Relaxed structures from a DFT study of Al on Si's site next to Mg on Si's site in SiO2 (P3221)

They can include metastable forms and reference structures, such as a clean host or a free molecule. Learned potentials proposed many of the starting structures, and made any amorphous part.

A periodic cell (AlMgO96Si46, charge -1), relaxed in HSE06:
144
Lattice="-12.4556 4.3147 0 -2.4911 -12.9442 0 7.4733 4.3147 10.9336" pbc="T T T"
Si -6.098 -10.631 0.038
Si -11.214 -2.083 0.014
Si -1.249 -2.029 0.068
Si -8.59 2.139 0.072
Mg -13.766 -5.982 0.22
O -2.26 -6.141 0.584
O -7.097 -6.05 0.628
O -4.668 -10.394 0.719
O -4.767 -1.881 0.746
O -12.256 2.557 0.707
O -9.836 -1.741 0.776
O -7.201 2.384 0.821
O -9.412 -7.144 1.055
O -12.293 -2.626 1.094
O -7.316 -2.467 1.057
O -9.777 1.905 1.125
O -4.684 -6.812 1.15
O -2.264 -2.461 1.24
O -4.662 1.861 1.172
O -2.246 -11.072 1.583
Al -11.006 -6.884 1.609
Si -6.132 -6.562 1.811
Si -1.277 -6.628 1.764
Si -8.707 -2.21 1.83
Si -11.216 2.055 1.834
Si -3.719 -2.285 1.898
Si -6.075 2.035 1.909
Si -3.734 -10.844 1.987
O -11.813 -8.173 2.349
O -11.679 0.62 2.416
O -6.645 -7.925 2.5
O -1.862 -7.944 2.499
O -11.004 -5.456 2.608
O -4.17 -3.672 2.572
O -9.146 -3.568 2.551
O -6.473 0.645 2.621
O -1.92 0.752 2.579
O -1.116 -5.458 2.868
O -8.494 -1.03 2.912
O -6.047 -5.441 2.976
O -3.656 -1.156 3.045
O -5.989 3.211 3.008
O -3.821 -9.655 3.114
O 1.276 -1.224 3.063
Si -10.151 -4.435 3.485
Si -0.117 -4.401 3.563
Si -10.193 4.279 3.569
Si -7.489 -8.646 3.669
Si -2.742 -8.614 3.694
Si -5.138 -4.321 3.684
Si -2.684 -0.056 3.719
Si -7.532 0.019 3.664
O -11.119 -3.396 4.279
O -0.995 -3.304 4.349
O -6.091 -3.203 4.347
O 1.398 1.112 4.303
O -8.444 1.187 4.29
O -8.343 -7.575 4.505
O -3.575 -7.476 4.486
O 0.849 -5.153 4.612
O -9.208 -5.128 4.619
O -3.608 0.941 4.577
O -1.732 -9.319 4.743
O -1.609 -0.767 4.693
O -3.995 3.557 4.692
O -9.213 3.683 4.711
O -4.224 -4.961 4.844
O -6.696 -0.701 4.834
Si 1.265 -6.522 5.36
Si -1.118 -2.111 5.427
Si 1.296 2.26 5.413
Si -8.607 2.369 5.379
Si -8.649 -6.348 5.496
Si -6.191 -2.073 5.498
Si -3.645 2.233 5.532
Si -3.728 -6.305 5.574
O -7.173 2.775 5.997
O -9.764 -1.973 6.075
O 2.723 2.547 6.116
O 0.296 -1.855 6.152
O -4.744 -1.85 6.167
O -2.222 2.454 6.248
O -2.307 -6.011 6.267
O -7.307 -5.926 6.317
O 0.164 -6.896 6.482
O -2.218 -2.528 6.531
O 2.844 -2.459 6.533
O -7.245 -2.527 6.629
O 0.283 1.769 6.573
O -7.252 6.146 6.592
O -4.812 -6.698 6.712
O -4.757 1.952 6.657
Si 1.415 -2.269 7.243
Si -6.241 2.241 7.202
Si -1.18 -6.538 7.291
Si -8.701 -2.229 7.265
Si -3.616 -2.215 7.256
Si -1.113 2.01 7.326
Si 3.77 2.116 7.265
Si -6.224 -6.381 7.431
O -6.916 0.905 7.747
O 1.03 -3.684 7.912
O -1.723 -7.851 8.044
O 3.285 0.775 8.011
O 3.339 -7.873 8.081
O -4.044 -3.549 8.051
O -1.531 0.661 8.09
O -4.218 5.216 8.168
O 3.808 -5.284 8.255
O -3.483 -1.011 8.303
O -6.123 3.369 8.349
O -0.895 -5.397 8.381
O 1.493 -1.108 8.363
O -0.972 3.179 8.422
O 3.899 3.307 8.351
O -6.003 -5.201 8.548
Si 0.059 -4.288 9.048
Si -7.729 0.186 8.956
Si 2.347 -8.584 9.131
Si -2.549 -0.011 9.147
Si 2.361 0.028 9.103
Si -4.808 -4.329 9.205
Si -0.064 4.279 9.151
Si -5.177 4.377 9.165
O -0.836 -3.086 9.615
O 3.706 -3.049 9.638
O 1.423 -7.48 9.847
O -3.488 1.104 9.828
O 1.366 1.085 9.801
O -6.147 5.401 9.934
O -3.796 -5.216 10.047
O -6.723 -0.33 10.024
O -1.063 5.191 10.012
O -4.267 3.574 10.225
O 0.976 3.619 10.184
O 0.899 -4.953 10.252
O -1.723 -0.757 10.308
O 3.274 -0.59 10.279
O 5.723 3.615 10.252
O -5.436 -3.286 10.358
O -4.442 -2.345 10.903
Si -1.051 -2.115 10.891
Si 3.747 -2.017 10.871
Si 1.299 2.233 10.928

A periodic cell (AlMgO96Si46, charge -2, net moment 1 μB), relaxed in HSE06:
144
Lattice="-12.4556 4.3147 0 -2.4911 -12.9442 0 7.4733 4.3147 10.9336" pbc="T T T"
Si -6.104 -10.687 0.016
Si -11.185 -2.111 0.011
Si -6.198 -2.038 0.006
Si -8.679 2.276 0.034
Si -8.581 -6.395 0.062
Mg -13.559 -6.056 0.091
O -7.104 -6.08 0.647
O -2.264 -6.081 0.624
O -11.766 -5.97 0.589
O -4.707 -10.412 0.733
O -9.777 -1.802 0.737
O -4.771 -1.844 0.725
O -12.212 2.451 0.683
O -7.215 2.468 0.699
O -12.249 -2.559 1.13
O -7.273 -2.511 1.109
O -2.268 -2.512 1.108
O -4.713 1.786 1.104
O -4.678 -6.823 1.154
O -9.702 1.721 1.171
O -9.455 -6.888 1.318
O -2.213 -11.189 1.366
Si -10.992 -6.559 1.798
Si -6.116 -6.559 1.827
Si -1.244 -6.592 1.768
Si -3.687 -2.282 1.839
Si -8.687 -2.243 1.836
Si -11.14 2.042 1.816
Si -6.138 2.041 1.802
Si -3.647 -10.901 1.884
O -11.611 -7.915 2.467
O -6.634 -7.914 2.527
O -1.768 -7.928 2.493
O 0.815 -3.623 2.546
O -6.614 0.681 2.526
O -9.13 -3.602 2.568
O -4.143 -3.643 2.576
O -1.821 0.717 2.553
O -1.086 -5.421 2.884
O -8.537 -1.065 2.928
O 1.42 -1.076 2.887
O -6.001 3.2 2.914
O -3.67 -9.723 3.032
O -6.027 -5.406 2.957
O -3.593 -1.137 2.968
O -10.895 -5.512 3.059
Si -10.097 4.373 3.549
Si -7.572 -8.635 3.626
Si -2.667 -8.632 3.637
Si -0.135 -4.35 3.622
Si -7.582 0.025 3.633
Si -10.014 -4.349 3.695
Si -5.101 -4.313 3.695
Si -2.667 -0.019 3.677
O -8.54 -7.561 4.334
O -8.502 1.146 4.331
O 1.428 1.133 4.313
O -3.551 -7.499 4.364
O -10.971 -3.271 4.418
O -1.052 -3.25 4.358
O -6.034 -3.199 4.389
O -3.613 1.029 4.455
O -1.683 -9.294 4.743
O 0.798 -5.073 4.722
O -6.659 -0.679 4.742
O -1.673 -0.722 4.739
O -4.142 3.599 4.734
O -9.196 3.663 4.692
O -9.017 -4.989 4.795
O -4.206 -5.02 4.833
Si -8.673 2.335 5.412
Si 1.28 2.273 5.433
Si -8.635 -6.407 5.457
Si -3.706 -6.392 5.519
Si 1.314 -6.394 5.485
Si -1.188 -2.076 5.459
Si -6.158 -2.013 5.489
Si -3.721 2.246 5.505
O -4.721 -1.71 6.141
O -7.255 2.701 6.084
O -7.205 -6.243 6.151
O -2.277 -6.111 6.214
O -9.74 -1.759 6.204
O 0.233 -1.798 6.17
O -2.312 2.482 6.248
O 2.687 2.526 6.182
O 2.731 -2.463 6.541
O 0.199 1.802 6.539
O -7.263 6.117 6.544
O -4.746 -6.94 6.617
O 0.225 -6.842 6.588
O -2.254 -2.533 6.563
O -7.237 -2.424 6.612
O -4.829 1.853 6.603
Si -6.287 2.104 7.236
Si -6.194 -6.726 7.321
Si -1.186 -6.558 7.311
Si -3.689 -2.27 7.269
Si -8.657 -2.188 7.339
Si 1.322 -2.226 7.282
Si -1.191 2.041 7.321
Si 3.786 2.081 7.274
O -6.93 0.741 7.754
O -4.229 -3.614 7.887
O -4.233 4.798 7.905
O -1.658 -7.912 8.041
O 3.328 -7.906 7.985
O 0.852 -3.586 8.007
O 3.32 0.733 8.025
O -1.611 0.681 8.068
O -1.011 -5.388 8.401
O -3.494 -1.108 8.378
O 1.45 -1.055 8.386
O -1.019 3.216 8.417
O 3.945 3.252 8.369
O -6.138 -5.677 8.489
O 3.846 -5.367 8.469
O -6.168 3.152 8.46
Si 2.414 -8.619 9.099
Al -5.173 -4.392 9.091
Si -0.067 -4.305 9.126
Si 2.351 0.057 9.124
Si -7.703 0.166 9.079
Si -5.155 4.23 9.1
Si -0.124 4.343 9.142
Si -2.576 -0.052 9.154
O -6.3 -3.098 9.574
O 3.722 -2.987 9.623
O 1.48 -7.539 9.837
O -3.51 1.068 9.831
O 1.379 1.175 9.765
O -6.049 5.374 9.802
O -1.081 5.428 9.831
O -1.002 -3.229 9.864
O 0.874 -5.022 10.217
O -6.723 -0.185 10.229
O -4.217 3.554 10.224
O 5.823 3.582 10.192
O -1.638 -0.74 10.272
O 3.224 -0.565 10.329
O 0.812 3.668 10.276
O -4.197 -4.987 10.373
Si 3.757 -1.993 10.888
Si 6.292 2.224 10.914

A periodic cell (AlMgO96Si46, charge -1), relaxed in DD-r2SCAN (41.7% exact exchange):
144
Lattice="-12.2604 4.2471 0 -2.4521 -12.7414 0 7.3562 4.2471 10.7833" pbc="T T T"
Si -5.999 -10.462 0.034
Si -11.034 -2.028 0
Si -1.222 -1.985 0.059
Si -8.47 2.131 0.079
Mg -13.507 -5.745 0.327
O -6.972 -5.966 0.591
O -2.218 -6.007 0.555
O -4.558 -10.257 0.67
O -4.657 -1.827 0.674
O -9.642 -1.721 0.724
O -12.023 2.489 0.661
O -7.047 2.319 0.753
O -9.267 -7.016 1.075
O -4.592 -6.724 1.14
O -12.084 -2.58 1.086
O -7.156 -2.459 1.083
O -2.2 -2.44 1.238
O -9.583 1.797 1.168
O -4.55 1.799 1.188
O -2.171 -10.92 1.586
Al -10.868 -6.814 1.589
Si -1.27 -6.547 1.724
Si -6.04 -6.499 1.776
Si -3.665 -2.273 1.845
Si -8.566 -2.227 1.799
Si -11.037 1.964 1.81
Si -3.662 -10.725 1.943
Si -5.978 1.952 1.872
O -11.54 0.541 2.35
O -9.209 4.626 2.292
O -6.566 -7.864 2.415
O -1.866 -7.882 2.391
O -9.046 -3.594 2.445
O -4.165 -3.653 2.466
O -6.419 0.569 2.539
O -1.885 0.662 2.487
O -10.924 -5.412 2.608
O -1.136 -5.443 2.88
O -8.397 -1.097 2.923
O -5.98 -5.421 2.965
O 1.227 -1.272 3.047
O -3.626 -1.188 3.018
O -5.921 3.097 2.989
O -3.789 -9.565 3.079
Si -10.05 -4.378 3.429
Si -0.162 -4.348 3.523
Si -10.069 4.176 3.525
Si -7.41 -8.524 3.604
Si -2.726 -8.503 3.617
Si -5.088 -4.271 3.615
Si -2.673 -0.067 3.649
Si -7.449 -0.016 3.616
O -10.963 -3.28 4.177
O -1.033 -3.217 4.237
O 1.34 1.082 4.234
O -8.348 1.16 4.212
O -6.03 -3.152 4.261
O -8.264 -7.425 4.374
O -3.541 -7.347 4.374
O -3.588 0.98 4.426
O -9.124 -5.02 4.586
O 0.795 -5.021 4.613
O -1.712 -9.163 4.671
O -1.631 -0.72 4.677
O -9.088 3.626 4.673
O -3.969 3.553 4.672
O -4.149 -4.855 4.769
O -6.598 -0.677 4.792
Si 1.269 -6.388 5.296
Si -1.095 -2.066 5.346
Si 1.293 2.229 5.331
Si -8.467 2.319 5.312
Si -8.512 -6.236 5.406
Si -6.078 -2.044 5.42
Si -3.577 2.213 5.438
Si -3.646 -6.195 5.473
O -7.021 2.692 5.889
O -9.554 -1.913 5.964
O -4.615 -1.849 6.03
O 0.337 -1.838 6.013
O 2.735 2.499 5.978
O -2.209 -5.94 6.119
O -2.139 2.397 6.1
O -7.149 -5.828 6.17
O 0.233 -6.802 6.449
O -2.126 -2.509 6.486
O 2.833 -2.436 6.489
O 0.333 1.762 6.529
O -7.088 6.035 6.54
O -4.689 -6.574 6.636
O -7.081 -2.491 6.582
O -4.633 1.892 6.59
Si 1.391 -2.26 7.146
Si -6.12 2.158 7.101
Si -1.144 -6.477 7.186
Si -8.544 -2.212 7.176
Si -3.542 -2.222 7.153
Si -1.087 1.955 7.219
Si 3.723 2.049 7.156
Si -6.114 -6.282 7.312
O -6.797 0.827 7.62
O 0.964 -3.662 7.786
O 3.207 0.706 7.848
O -1.714 -7.8 7.87
O 3.255 -7.799 7.921
O -3.988 -3.556 7.909
O -1.53 0.602 7.93
O -4.171 5.11 8
O 3.754 -5.25 8.214
O -3.465 -1.041 8.213
O -0.926 -5.369 8.311
O 1.417 -1.119 8.273
O -1.015 3.091 8.339
O 3.807 3.2 8.271
O -6.041 3.266 8.252
O -5.943 -5.132 8.45
Si 0.008 -4.235 8.935
Si -7.626 0.198 8.853
Si 2.28 -8.46 9
Si -2.54 -0.018 9.009
Si 2.277 0.035 8.964
Si -0.122 4.224 9.008
Si -5.118 4.312 9.02
Si -4.791 -4.219 9.098
O -0.884 -3.034 9.473
O 3.617 -2.935 9.451
O -3.46 1.121 9.644
O 1.312 1.139 9.601
O 1.368 -7.334 9.666
O -6.082 5.356 9.741
O -1.104 5.223 9.76
O -6.653 -0.202 9.984
O -3.834 -5.022 10.056
O 0.851 -4.85 10.15
O -5.405 -3.07 10.122
O -4.213 3.565 10.107
O 0.866 3.622 10.108
O 5.612 3.597 10.147
O -1.72 -0.715 10.187
O 3.164 -0.534 10.169
Si -1.052 -2.068 10.745
Si 3.678 -1.953 10.711
O -4.379 -2.265 10.751
Si 1.271 2.23 10.769

A periodic cell (AlMgO96Si46, charge -2, net moment 1 μB), relaxed in DD-r2SCAN (41.7% exact exchange):
144
Lattice="-12.2604 4.2471 0 -2.4521 -12.7414 0 7.3562 4.2471 10.7833" pbc="T T T"
Si -5.988 -10.504 0.021
Si -10.996 -2.066 0.002
Si -6.083 -1.986 0.002
Si -8.524 2.266 0.027
Si -8.439 -6.284 0.056
Mg -13.332 -5.948 0.098
O -6.959 -6.001 0.608
O -2.195 -5.975 0.589
O -11.545 -5.876 0.559
O -11.968 2.403 0.642
O -7.05 2.442 0.641
O -4.575 -10.265 0.691
O -9.575 -1.786 0.686
O -4.645 -1.805 0.672
O -12.021 -2.523 1.137
O -7.105 -2.477 1.129
O -2.184 -2.484 1.121
O -4.59 1.755 1.131
O -4.567 -6.729 1.161
O -9.493 1.693 1.184
O -9.279 -6.791 1.316
O -2.123 -11.039 1.385
Si -1.217 -6.512 1.739
Si -10.812 -6.484 1.771
Si -6.011 -6.492 1.799
Si -3.613 -2.272 1.806
Si -8.533 -2.242 1.806
Si -10.94 1.979 1.792
Si -6.031 1.986 1.772
Si -3.563 -10.77 1.859
O -11.444 -7.833 2.401
O -1.762 -7.844 2.426
O -6.545 0.626 2.438
O -6.547 -7.846 2.456
O -8.998 -3.605 2.487
O -4.105 -3.63 2.492
O 0.801 -3.622 2.473
O -1.794 0.646 2.477
O -5.957 -5.372 2.946
O -1.089 -5.377 2.878
O -8.427 -1.103 2.926
O 1.387 -1.108 2.889
O -5.938 3.105 2.913
O -3.623 -9.624 3.018
O -10.751 -5.466 3.041
O -3.553 -1.166 2.96
Si -9.956 4.298 3.504
Si -7.482 -8.506 3.577
Si -2.647 -8.507 3.587
Si -9.883 -4.287 3.636
Si -5.043 -4.256 3.634
Si -0.153 -4.283 3.569
Si -7.487 0.015 3.576
Si -2.647 -0.024 3.623
O -8.429 -7.404 4.238
O -1.057 -3.149 4.239
O 1.387 1.138 4.233
O -8.394 1.152 4.235
O -3.527 -7.364 4.275
O -10.82 -3.174 4.3
O -5.961 -3.125 4.292
O -3.582 1.057 4.336
O -1.67 -9.118 4.71
O 0.755 -4.95 4.707
O -1.678 -0.669 4.725
O -6.56 -0.632 4.699
O -9.054 3.641 4.663
O -4.107 3.581 4.712
O -8.908 -4.877 4.765
O -4.146 -4.913 4.783
Si -8.519 2.309 5.337
Si -8.483 -6.288 5.382
Si -3.629 -6.276 5.44
Si 1.309 -6.276 5.405
Si -6.041 -1.966 5.406
Si -1.156 -2.027 5.379
Si -3.649 2.225 5.425
Si 1.281 2.254 5.365
O -7.038 -6.142 6.021
O 0.276 -1.778 6.044
O -4.594 -1.695 6.017
O -7.087 2.633 5.971
O -2.186 -6.021 6.083
O -9.537 -1.732 6.077
O -2.224 2.438 6.115
O 2.704 2.489 6.061
O 0.276 -6.755 6.531
O -2.168 -2.518 6.503
O 2.736 -2.428 6.485
O -4.7 1.797 6.55
O 0.252 1.775 6.499
O -7.09 6.011 6.501
O -4.62 -6.822 6.567
O -7.073 -2.385 6.552
Si -6.163 2.036 7.14
Si -6.082 -6.635 7.216
Si -1.147 -6.492 7.204
Si -3.613 -2.277 7.162
Si -8.504 -2.174 7.235
Si 1.314 -2.219 7.181
Si -1.159 1.982 7.22
Si 3.748 2.021 7.177
O -6.818 0.685 7.638
O -4.184 -3.615 7.731
O -9 -3.571 7.841
O -4.178 4.692 7.761
O -1.656 -7.845 7.881
O 0.822 -3.578 7.861
O -1.611 0.619 7.913
O 3.249 0.672 7.875
O -1.008 -5.363 8.324
O -3.458 -1.153 8.298
O 1.395 -1.078 8.303
O -1.04 3.122 8.342
O 3.869 3.154 8.298
O -6.08 -5.616 8.398
O 3.765 -5.313 8.378
O -6.081 3.067 8.364
Si 2.361 -8.487 8.976
Al -5.122 -4.326 8.963
Si -0.085 -4.249 9.002
Si -2.558 -0.067 9.025
Si 2.289 0.048 8.996
Si -7.603 0.157 8.96
Si -5.088 4.164 8.968
Si -0.15 4.269 9.011
O -6.242 -3.027 9.421
O 3.646 -2.917 9.467
O 1.342 1.188 9.598
O -5.973 5.321 9.63
O 1.437 -7.387 9.669
O -1.014 -3.154 9.69
O -3.481 1.072 9.655
O -1.08 5.385 9.654
O 0.849 -4.905 10.119
O -6.645 -0.157 10.124
O -4.159 3.532 10.107
O 5.727 3.565 10.09
O -1.618 -0.693 10.159
O 3.154 -0.533 10.21
O 0.777 3.643 10.163
O -4.155 -4.871 10.256
Si 3.708 -1.948 10.738
Si 6.216 2.204 10.762

A periodic cell (AlMgO96Si46, charge -1), relaxed in r2SCAN:
144
Lattice="-12.2978 4.2601 0 -2.4596 -12.7802 0 7.3787 4.2601 10.8319" pbc="T T T"
Si -6.014 -10.492 0.032
Si -1.215 -1.981 0.058
Si -8.493 2.148 0.076
Mg -13.515 -5.692 0.394
O -6.974 -5.975 0.572
O -2.204 -5.991 0.554
O -4.642 -1.808 0.645
O -12.029 2.498 0.645
O -4.548 -10.288 0.65
O -9.636 -1.716 0.7
O -7.039 2.332 0.72
O -9.284 -7.022 1.112
O -12.094 -2.592 1.102
O -7.142 -2.481 1.117
O -4.583 -6.755 1.16
O -9.582 1.769 1.198
O -4.538 1.777 1.212
O -2.181 -2.463 1.258
O -2.15 -10.975 1.601
Al -10.907 -6.844 1.613
Si -1.263 -6.57 1.731
Si -6.055 -6.53 1.779
Si -8.583 -2.251 1.807
Si -3.67 -2.286 1.844
Si -11.06 1.951 1.821
Si -3.66 -10.778 1.942
Si -5.992 1.94 1.874
O -11.581 0.512 2.347
O -9.224 4.603 2.309
O -6.588 -7.919 2.4
O -1.862 -7.944 2.364
O -4.193 -3.686 2.441
O -9.079 -3.643 2.424
O -6.456 0.539 2.524
O -1.884 0.628 2.47
O -11.007 -5.433 2.647
O -1.151 -5.488 2.931
O -6.021 -5.457 2.996
O -3.655 -1.21 3.047
O -8.449 -1.13 2.966
O -5.958 3.085 3.014
O -3.814 -9.615 3.098
O 1.22 -1.3 3.08
Si -10.102 -4.383 3.447
Si -7.45 -8.549 3.613
Si -2.737 -8.536 3.621
Si -0.176 -4.359 3.55
Si -5.116 -4.283 3.623
Si -7.488 -0.022 3.633
Si -10.105 4.177 3.554
Si -2.692 -0.065 3.66
O -11.009 -3.244 4.174
O -1.071 -3.205 4.231
O 1.32 1.088 4.244
O -8.4 1.171 4.215
O -6.073 -3.151 4.26
O -8.329 -7.427 4.35
O -3.564 -7.354 4.355
O -3.627 1.012 4.405
O -9.172 -5.001 4.635
O -1.709 -9.169 4.702
O 0.791 -4.989 4.68
O -1.651 -0.691 4.731
O -3.995 3.603 4.72
O -9.125 3.653 4.737
O -4.155 -4.841 4.795
O -6.618 -0.654 4.833
Si 1.288 -6.382 5.333
Si -8.492 2.322 5.35
Si -8.538 -6.246 5.424
Si -1.099 -2.062 5.372
Si -6.088 -2.043 5.443
Si 1.307 2.243 5.355
Si -3.643 -6.205 5.483
Si -3.585 2.233 5.455
O -7.021 2.693 5.909
O -9.548 -1.891 5.984
O -4.598 -1.851 6.026
O 0.361 -1.836 6.014
O 2.775 2.515 5.981
O -2.181 -5.954 6.113
O -2.116 2.413 6.089
O -7.144 -5.837 6.163
O 0.271 -6.831 6.511
O -2.104 -2.531 6.545
O 2.859 -2.47 6.548
O -7.069 -2.506 6.638
O 0.365 1.772 6.586
O -4.616 1.883 6.642
O -7.081 6.037 6.591
O -4.674 -6.601 6.672
Si -6.126 2.141 7.139
Si -1.141 -6.512 7.218
Si 1.391 -2.281 7.183
Si -8.554 -2.226 7.221
Si -3.548 -2.241 7.186
Si -1.088 1.955 7.245
Si 3.743 2.04 7.188
Si -6.124 -6.309 7.333
O -6.808 0.786 7.638
O 0.942 -3.7 7.811
O -1.725 -7.865 7.869
O 3.265 -7.857 7.93
O -4.006 -3.596 7.927
O -1.538 0.574 7.932
O 3.213 0.673 7.856
O -4.183 5.097 7.998
O 3.768 -5.294 8.302
O -3.506 -1.055 8.265
O 1.39 -1.138 8.329
O -6.074 3.248 8.316
O 3.801 3.184 8.334
O -0.967 -5.411 8.379
O -1.058 3.085 8.396
O -5.985 -5.161 8.501
Si -7.638 0.197 8.911
Si 2.28 -8.489 9.04
Si -0.022 -4.254 8.985
Si -2.559 -0.015 9.041
Si 2.27 0.033 9.002
Si -0.144 4.238 9.039
Si -4.829 -4.221 9.145
Si -5.139 4.327 9.054
O -0.929 -3.037 9.509
O 3.622 -2.928 9.48
O 1.298 1.164 9.621
O 1.351 -7.341 9.681
O -3.488 1.15 9.654
O -1.135 5.277 9.758
O -6.118 5.397 9.752
O -3.868 -4.994 10.147
O -5.473 -3.037 10.142
O -6.648 -0.147 10.065
O 0.838 -4.844 10.221
O -1.73 -0.687 10.248
O 3.167 -0.511 10.231
O -4.219 3.614 10.174
O 5.631 3.641 10.22
O 0.844 3.662 10.176
O -4.375 -2.239 10.801
Si -1.061 -2.061 10.798
Si 3.698 -1.946 10.761
Si -3.676 2.242 10.825
Si 1.28 2.251 10.816

A periodic cell (AlMgO96Si46, charge -2, net moment 1 μB), relaxed in r2SCAN:
144
Lattice="-12.2978 4.2601 0 -2.4596 -12.7802 0 7.3787 4.2601 10.8319" pbc="T T T"
Si -6.009 -10.528 0.023
Si -6.092 -1.982 0.003
Si -8.547 2.286 0.024
Si -8.464 -6.292 0.053
Mg -13.35 -5.96 0.072
O -6.958 -6.018 0.586
O -2.179 -5.972 0.583
O -11.56 -5.854 0.569
O -4.629 -1.792 0.65
O -11.98 2.416 0.624
O -7.048 2.463 0.621
O -4.567 -10.293 0.669
O -9.569 -1.778 0.663
O -2.165 -2.511 1.149
O -4.557 -6.76 1.187
O -12.028 -2.524 1.161
O -7.093 -2.497 1.161
O -9.497 1.686 1.206
O -4.582 1.753 1.168
O -9.288 -6.813 1.338
O -2.103 -11.116 1.358
Si -1.21 -6.535 1.749
Si -3.559 -10.833 1.845
Si -10.84 -6.501 1.788
Si -6.027 -6.524 1.804
Si -8.549 -2.26 1.815
Si -3.618 -2.29 1.813
Si -10.966 1.975 1.8
Si -6.05 1.987 1.784
O -11.477 -7.879 2.392
O -6.569 -7.902 2.445
O -1.755 -7.897 2.413
O -6.575 0.604 2.431
O -4.129 -3.669 2.477
O -9.031 -3.646 2.473
O -11.497 0.601 2.469
O -1.792 0.604 2.454
O -1.112 -5.411 2.923
O 1.376 -1.127 2.922
O -3.616 -9.693 3.032
O -6.007 -5.406 2.976
O -3.584 -1.19 2.995
O -8.476 -1.126 2.965
O -5.988 3.104 2.951
O -10.799 -5.503 3.096
Si -9.992 4.313 3.52
Si -7.52 -8.527 3.594
Si -2.652 -8.54 3.596
Si -5.073 -4.273 3.648
Si -0.167 -4.291 3.593
Si -7.525 0.015 3.596
Si -2.663 -0.025 3.632
Si -9.923 -4.294 3.658
O -8.473 -7.399 4.238
O -1.09 -3.136 4.238
O -8.446 1.172 4.236
O 1.368 1.161 4.227
O -3.563 -7.385 4.261
O -10.873 -3.154 4.293
O -6 -3.123 4.296
O -3.611 1.087 4.314
O -6.585 -0.607 4.744
O -9.084 3.684 4.711
O -1.669 -9.116 4.754
O -8.937 -4.852 4.816
O -4.16 -4.913 4.815
O 0.749 -4.926 4.765
O -1.695 -0.639 4.775
O -4.127 3.622 4.756
Si -8.497 -6.287 5.41
Si 1.32 -6.278 5.434
Si -6.057 -1.965 5.434
Si -1.165 -2.022 5.409
Si -3.654 2.241 5.443
Si -8.541 2.327 5.366
Si 1.297 2.271 5.389
Si -3.635 -6.3 5.453
O -7.024 -6.14 6.023
O -4.588 -1.686 6.03
O -7.083 2.648 5.983
O -2.165 -6.043 6.077
O 0.294 -1.772 6.052
O -9.538 -1.721 6.087
O -2.203 2.456 6.111
O 2.746 2.503 6.064
O 2.764 -2.442 6.538
O -4.607 -6.862 6.61
O 0.306 -6.787 6.586
O -2.158 -2.539 6.561
O -7.072 -2.407 6.608
O -4.687 1.779 6.593
O 0.283 1.773 6.55
O -7.077 6.023 6.559
Si -6.09 -6.663 7.246
Si -1.147 -6.527 7.233
Si -3.629 -2.292 7.203
Si 1.317 -2.234 7.216
Si -6.172 2.026 7.171
Si -1.157 1.98 7.248
Si 3.77 2.013 7.212
Si -8.526 -2.189 7.275
O -6.844 0.659 7.652
O -4.223 -3.647 7.755
O -4.198 4.682 7.765
O -1.665 -7.903 7.892
O -9.04 -3.606 7.86
O 0.815 -3.616 7.878
O -1.623 0.593 7.918
O 3.257 0.64 7.886
O -1.043 -5.397 8.379
O 3.756 -5.342 8.441
O -3.496 -1.172 8.366
O 1.369 -1.096 8.363
O -6.108 3.053 8.421
O -1.07 3.115 8.399
O 3.855 3.142 8.363
O -6.114 -5.658 8.457
Si 2.35 -8.514 9.022
Al -5.173 -4.333 9.021
Si -0.107 -4.263 9.042
Si 2.286 0.045 9.036
Si -7.63 0.157 9.003
Si -5.11 4.18 9.003
Si -0.164 4.281 9.05
Si -2.576 -0.063 9.065
O -6.288 -3.026 9.468
O 3.642 -2.914 9.5
O 1.331 1.209 9.622
O -6.015 5.352 9.648
O 1.405 -7.397 9.695
O -1.052 -3.146 9.71
O -3.509 1.1 9.673
O -1.102 5.421 9.674
O 0.836 -4.895 10.189
O -1.616 -0.659 10.221
O -6.654 -0.127 10.18
O -4.163 3.582 10.168
O 5.734 3.602 10.164
O 0.771 3.679 10.23
O -4.175 -4.856 10.323
O 3.161 -0.513 10.274
Si 3.727 -1.946 10.79
Si -3.638 2.208 10.83
Si 6.239 2.216 10.81
